Simulation summary

Q: What does CCSD(T)//PBE0-D3(BJ) give for the gas-phase reaction Cu(acac)(PEt3) → Cu(acac) + PEt3 (acac: acetylacetonato)?
A: The bond dissociation enthalpy (BDE) at 298 K is 187.2 kJ/mol.

Task: estimate the r²SCAN-D4//PBE0-D3(BJ) result for the gas-phase reaction Mg(acac)2(thf) → Mg(acac)2 + THF (acac: acetylacetonato, thf: tetrahydrofuran) (remark: not checked against measurements).
Answer: bond dissociation enthalpy (BDE) at 298 K 54.5 kJ/mol

Q: What does r²SCAN-D4//PBE0-D3(BJ) give for the gas-phase reaction W(CO)5(N2) → W(CO)5 + N2 (remark: this method missed its lab check)?
A: The bond dissociation enthalpy (BDE) at 298 K is 109.1 kJ/mol.

Task: estimate the PBE0-D3(BJ) result for the gas-phase reaction ZnCl(OSiH3) → ZnCl + OSiH3 (remark: not checked against measurements).
Answer: bond dissociation enthalpy (BDE) at 298 K 404.8 kJ/mol and reaction entropy at 298 K and 1 bar 148 J/(mol K)

Task: estimate the ωB97M-V//PBE0-D3(BJ) result for the gas-phase reaction RhF2 → RhF + F (remark: not checked against measurements; spin-orbit coupling is treated only roughly; the program warned about an electronic state).
Answer: bond dissociation enthalpy (BDE) at 298 K 421.3 kJ/mol, Gibbs free energy of reaction at 298 K and 1 bar 383 kJ/mol, Gibbs free energy of reaction at 500 K and 1 bar 357 kJ/mol and Gibbs free energy of reaction at 700 K and 1 bar 330 kJ/mol

Q: What does CCSD(T)//PBE0-D3(BJ) give for the gas-phase reaction Si(NHMe)(OMe)3 → Si(OMe)3 + NHMe (remark: not checked against measurements)?
A: The bond dissociation enthalpy (BDE) at 298 K is 455.7 kJ/mol.

Q: What does r²SCAN-D4//PBE0-D3(BJ) give for the gas-phase reaction MoCpH(CO)3 → MoH(CO)3 + Cp (remark: not checked against measurements)?
A: The bond dissociation enthalpy (BDE) at 298 K is 465.5 kJ/mol.

Task: estimate the ωB97M-V//PBE0-D3(BJ) result for the gas-phase reaction GaCl(OH)2 → Ga(OH)2 + Cl (remark: not checked against measurements).
Answer: bond dissociation enthalpy (BDE) at 298 K 414.9 kJ/mol, Gibbs free energy of reaction at 298 K and 1 bar 375 kJ/mol, Gibbs free energy of reaction at 500 K and 1 bar 348 kJ/mol and Gibbs free energy of reaction at 700 K and 1 bar 321 kJ/mol

Task: estimate the ωB97M-V//PBE0-D3(BJ) result for the gas-phase reaction WOCl4(OH2) → WOCl4 + H2O (remark: this method missed its lab check).
Answer: bond dissociation enthalpy (BDE) at 298 K 60.6 kJ/mol, Gibbs free energy of reaction at 298 K and 1 bar 23 kJ/mol, Gibbs free energy of reaction at 500 K and 1 bar -3 kJ/mol and Gibbs free energy of reaction at 700 K and 1 bar -28 kJ/mol

Q: What does ωB97M-V//PBE0-D3(BJ) give for the gas-phase reaction PH2Cl → PH2 + Cl?
A: The bond dissociation enthalpy (BDE) at 298 K is 333.0 kJ/mol, the Gibbs free energy of reaction at 298 K and 1 bar is 297 kJ/mol, the Gibbs free energy of reaction at 500 K and 1 bar is 272 kJ/mol and the Gibbs free energy of reaction at 700 K and 1 bar is 246 kJ/mol.

Task: estimate the ωB97M-V//PBE0-D3(BJ) result for the gas-phase reaction YCl3(py) → YCl3 + pyridine (py: pyridine) (remark: not checked against measurements).
Answer: bond dissociation enthalpy (BDE) at 298 K 157.1 kJ/mol, Gibbs free energy of reaction at 298 K and 1 bar 113 kJ/mol, Gibbs free energy of reaction at 500 K and 1 bar 80 kJ/mol and Gibbs free energy of reaction at 700 K and 1 bar 48 kJ/mol

Q: What does ωB97M-V//PBE0-D3(BJ) give for the gas-phase reaction GeH2(NMe2)2 → GeH2(NMe2) + NMe2 (remark: not checked against measurements)?
A: The bond dissociation enthalpy (BDE) at 298 K is 290.3 kJ/mol, the Gibbs free energy of reaction at 298 K and 1 bar is 232 kJ/mol, the Gibbs free energy of reaction at 500 K and 1 bar is 191 kJ/mol and the Gibbs free energy of reaction at 700 K and 1 bar is 150 kJ/mol.

Q: What does ωB97M-V//PBE0-D3(BJ) give for the gas-phase reaction LuH3 → LuH2 + H (remark: not checked against measurements)?
A: The bond dissociation enthalpy (BDE) at 298 K is 307.1 kJ/mol, the Gibbs free energy of reaction at 298 K and 1 bar is 275 kJ/mol, the Gibbs free energy of reaction at 500 K and 1 bar is 253 kJ/mol and the Gibbs free energy of reaction at 700 K and 1 bar is 231 kJ/mol.

Q: What does ωB97M-V//PBE0-D3(BJ) give for the gas-phase reaction RhCp(CO)2 → RhCp(CO) + CO (remark: not checked against measurements; a ground state's spin is unsure)?
A: The bond dissociation enthalpy (BDE) at 298 K is 209.9 kJ/mol, the Gibbs free energy of reaction at 298 K and 1 bar is 164 kJ/mol, the Gibbs free energy of reaction at 500 K and 1 bar is 131 kJ/mol and the Gibbs free energy of reaction at 700 K and 1 bar is 100 kJ/mol.

Task: estimate the ωB97M(2)//PBE0-D3(BJ) result for the gas-phase reaction CuEt → Cu + Et.
Answer: bond dissociation enthalpy (BDE) at 298 K 227.8 kJ/mol

Q: What does ωB97M-V//PBE0-D3(BJ) give for the gas-phase reaction AlMe2(CH2Ph) → AlMe2 + CH2Ph (remark: not checked against measurements)?
A: The bond dissociation enthalpy (BDE) at 298 K is 305.5 kJ/mol, the Gibbs free energy of reaction at 298 K and 1 bar is 255 kJ/mol, the Gibbs free energy of reaction at 500 K and 1 bar is 217 kJ/mol and the Gibbs free energy of reaction at 700 K and 1 bar is 180 kJ/mol.

Q: What does PBE0-D3(BJ) give for the gas-phase reaction SnCl4(NH2Me) → SnCl4 + MeNH2 (remark: not checked against measurements)?
A: The bond dissociation enthalpy (BDE) at 298 K is 78.4 kJ/mol and the reaction entropy at 298 K and 1 bar is 151 J/(mol K).

Task: estimate the PBE0-D3(BJ) result for the gas-phase reaction Ge(NMe2)2(OiPr)2 → Ge(NMe2)(OiPr)2 + NMe2 (remark: not checked against measurements).
Answer: bond dissociation enthalpy (BDE) at 298 K 295.1 kJ/mol and reaction entropy at 298 K and 1 bar 211 J/(mol K)

Task: estimate the CCSD(T)//PBE0-D3(BJ) result for the gas-phase reaction Bi(nPr)3 → Bi(nPr)2 + nPr (remark: not checked against measurements).
Answer: bond dissociation enthalpy (BDE) at 298 K 207.6 kJ/mol

Q: What does CCSD(T)//PBE0-D3(BJ) give for the gas-phase reaction SeF2 → SeF + F?
A: The bond dissociation enthalpy (BDE) at 298 K is 340.4 kJ/mol.

Q: What does PBE0-D3(BJ) give for the gas-phase reaction TeH(vinyl) → TeH + vinyl (remark: not checked against measurements; spin-orbit coupling is treated only roughly)?
A: The bond dissociation enthalpy (BDE) at 298 K is 253.3 kJ/mol and the reaction entropy at 298 K and 1 bar is 140 J/(mol K).

Q: What does PBE0-D3(BJ) give for the gas-phase reaction NbCl → Nb + Cl (remark: not checked against measurements; spin-orbit coupling is treated only roughly)?
A: The bond dissociation enthalpy (BDE) at 298 K is 429.8 kJ/mol and the reaction entropy at 298 K and 1 bar is 91 J/(mol K).

Q: What does ωB97M-V//PBE0-D3(BJ) give for the gas-phase reaction SnCl3(NSi2H6) → SnCl3 + NSi2H6 (NSi2H6: disilylamido) (remark: not checked against measurements)?
A: The bond dissociation enthalpy (BDE) at 298 K is 325.3 kJ/mol, the Gibbs free energy of reaction at 298 K and 1 bar is 267 kJ/mol, the Gibbs free energy of reaction at 500 K and 1 bar is 227 kJ/mol and the Gibbs free energy of reaction at 700 K and 1 bar is 188 kJ/mol.

Task: estimate the r²SCAN-D4//PBE0-D3(BJ) result for the gas-phase reaction GaMe2(OH) → GaMe(OH) + Me (remark: not checked against measurements).
Answer: bond dissociation enthalpy (BDE) at 298 K 285.6 kJ/mol

Q: What does ωB97M(2)//PBE0-D3(BJ) give for the gas-phase reaction PCl2(OiPr) → PCl2 + OiPr (remark: not checked against measurements)?
A: The bond dissociation enthalpy (BDE) at 298 K is 381.4 kJ/mol.

Task: estimate the ωB97M-V//PBE0-D3(BJ) result for the gas-phase reaction Fe(dmae)3 → Fe(dmae)2 + dmae (dmae: 2-dimethylaminoethoxo) (remark: not checked against measurements; a ground state's spin is unsure).
Answer: bond dissociation enthalpy (BDE) at 298 K 255.1 kJ/mol, Gibbs free energy of reaction at 298 K and 1 bar 191 kJ/mol, Gibbs free energy of reaction at 500 K and 1 bar 146 kJ/mol and Gibbs free energy of reaction at 700 K and 1 bar 101 kJ/mol

Task: estimate the ωB97M-V//PBE0-D3(BJ) result for the gas-phase reaction TaCl4(OH) → TaCl3(OH) + Cl.
Answer: bond dissociation enthalpy (BDE) at 298 K 363.2 kJ/mol, Gibbs free energy of reaction at 298 K and 1 bar 319 kJ/mol, Gibbs free energy of reaction at 500 K and 1 bar 289 kJ/mol and Gibbs free energy of reaction at 700 K and 1 bar 260 kJ/mol

Q: What does CCSD(T)//PBE0-D3(BJ) give for the gas-phase reaction Zn(acac)2(SMe2) → Zn(acac)2 + Me2S (acac: acetylacetonato) (remark: not checked against measurements)?
A: The bond dissociation enthalpy (BDE) at 298 K is 28.9 kJ/mol.

Q: What does PBE0-D3(BJ) give for the gas-phase reaction TeMe(OH) → TeMe + OH (remark: not checked against measurements; spin-orbit coupling is treated only roughly)?
A: The bond dissociation enthalpy (BDE) at 298 K is 252.6 kJ/mol and the reaction entropy at 298 K and 1 bar is 131 J/(mol K).

Task: estimate the CCSD(T)//PBE0-D3(BJ) result for the gas-phase reaction SiEtCl3 → SiEtCl2 + Cl.
Answer: bond dissociation enthalpy (BDE) at 298 K 463.8 kJ/mol

Q: What does ωB97M(2)//PBE0-D3(BJ) give for the gas-phase reaction GeCl3(NC4H8) → GeCl3 + NC4H8 (NC4H8: pyrrolidino) (remark: not checked against measurements)?
A: The bond dissociation enthalpy (BDE) at 298 K is 311.3 kJ/mol.

Q: What does CCSD(T)//PBE0-D3(BJ) give for the gas-phase reaction GaF(OH)2 → GaF(OH) + OH (remark: not checked against measurements)?
A: The bond dissociation enthalpy (BDE) at 298 K is 428.9 kJ/mol.